DFT results

Calculations on monoclinic GeSn4SiN8 (space group No. 6) with r2SCAN (remark: doubtful: it includes the strain energy of another functional's geometry) yield an energy of mixing from GeSi5N8 and GeSn5N8 in the Pm structure of 37.26 meV/atom. Calculations on GeSn3Si2N8 (space group Pm) with PBE yield an energy of mixing from GeSi5N8 and GeSn5N8 in the Pm structure of 69.65 meV/atom.